Simulation summary

crystal  symmetry  system  theory  result
stannite ZnCu2SiS4  -  Cu monovacancy, in the growth that favours it most  r2SCAN with HSE06 band edges  E_f(q = 0, EF = E_VBM) 0.92 eV; E_f(q = -1, EF = E_VBM) 1.07 eV
La2RhIn8 intermetallic  P4/mmm, tetragonal  (100) surface plane, terminated by 5 In, with La2RhIn3 beneath and, on the other side, La2RhIn3-terminated, with 5 In beneath  r2SCAN meta-GGA  average surface formation energy 0.89 J/m^2; half the trace of the mean surface stress tensor (tensile positive) 1.2 N/m
Cs2SrV4O12  P4/mmm  (001) surface, ending in half a plane of Cs2Sr over 4 O  r2SCAN meta-GGA  surface energy per unit area 0.34 J/m^2
Ba2Ge (barium germanide)  Pnma, orthorhombic  (010) surface plane, Ba2Ge-terminated, with Ba2Ge beneath, from the bulk band edges  r2SCAN meta-GGA  valence band maximum below the vacuum level 2.24 eV